HfSi2N4 (Pm), uniaxial strain ε = -3% along [010] / LDA / ΔE vs. the undeformed cell 12.27 meV per atom / uniaxial tensile stress (negative in compression) -11.24 GPa
WMoS2Se2 (P3m1), -0.5% (0001) biaxial strain / PET-OMat-S+D3(BJ) (machine-learned potential) / ΔE vs. the undeformed cell 0.703 meV per atom / average in-plane stress (tensile positive) -1.220 GPa
hcp Ag (P63/mmc), -2.4% (0001) biaxial strain / r2SCAN (remark: doubtful) / ΔE vs. the undeformed cell 12.62 meV per atom
Ga3AsSb2 (P3m1), +1% (0001) biaxial strain / LDA / ΔE vs. the undeformed cell 1.961 meV per atom / average in-plane stress (tensile positive) 1.288 GPa
Zn3PSb (Pmm2), -2.4% (001) biaxial strain / MACE-MPA-0 (machine-learned potential) / ΔE vs. the undeformed cell 4.202 meV per atom / average in-plane stress (tensile positive) -1.292 GPa
Zn2TeSe (P-4m2), +1% (100) biaxial strain / RPBE / ΔE vs. the undeformed cell 1.517 meV per atom / average in-plane stress (tensile positive) 0.837 GPa
ceria (CeO2), uniaxial strain ε = +1% along [110] / PBE+D3(BJ) / ΔE vs. the undeformed cell 0.643 meV per atom / uniaxial tensile stress (negative in compression) 1.518 GPa
KLaSi4 (Pmmm), +1% (100) biaxial strain / PBE (remark: doubtful) / ΔE vs. the undeformed cell 1.218 meV per atom